ωB97X-D3(BJ) predicts that the exchange reaction Sn(CH₃)₄(g) + Si₂H₆(g) → SnH(CH₃)₃(g) + CH₃SiH₂SiH₃(g) has a length of the reacting Sn–C bond in the first reactant of 2.14 angstrom, a Mayer's bond order for the reacting tin-carbon bond in the first-listed reactant of 1.02, a Hirshfeld partial charge on the Sn atom of the first reactant of 0.52 e, a length of the reacting Si–H bond in the second reactant of 1.49 angstrom, a Mayer bond order in reactant 2 of the Si–H bond involved in the reaction of 0.95 and a Hirshfeld charge q(Si) at the reaction centre of the second reactant of 0.2 e.